First-principles data

r²SCAN+U run on K2MoTcO6 (Fm-3m) finished: net magnetization = 0.00 μB/atom
GGA-PBE run on Lu(OH)F2 (Pnma) finished: volume = 10.8 Å^3/atom
HSE run on K5TlP2S (Imm2) finished: calculated direct gap E_g^dir = 2.21 eV
DD-RSH-CAM with spin-orbit coupling run on AgGaSiS4 (I-4) finished: calculated electronic band gap = 4.36 eV
r²SCAN run on Li2ZnB2O5 (P1) finished: net magnetization = 0.00 μB/atom
r²SCAN run on TlCr3O8 (C2/m) finished: volumetric mass density = 4.45 g/cm^3, atomization energy per atom = 4.82 eV per atom
r²SCAN+rVV10 run on KCo2Se2 (I4/mmm) finished: E_form = -0.60 eV per atom
r²SCAN+rVV10 run on La2CuRhO6 (R-3) finished: volumetric mass density = 7.49 g/cm^3, ΔE vs. competing phases = 11 meV/atom, atomization energy per atom = 5.93 eV per atom
r²SCAN+U run on PbFeF7 (Cmcm) finished: largest local moment = 4.07 μB, J_s = 0.00 T, ferromagnetic stabilization energy relative to the lowest competing magnetic order = -30.8 meV per magnetic atom
r²SCAN run on rock-salt LiI finished: volumetric mass density = 4.08 g/cm^3, atomization energy per atom = 2.78 eV per atom [lab value: density = 4.08 g/cm³ (298 K, Eu-activated), cohesive energy = 129.7 kcal/mol (298 K)]
r²SCAN run on LiScS2 (P4/mmm) finished: calculated electronic band gap = 0.35 eV
GGA-PBE run on half-Heusler LiMgP (F-43m) finished: E_form = -0.79 eV per atom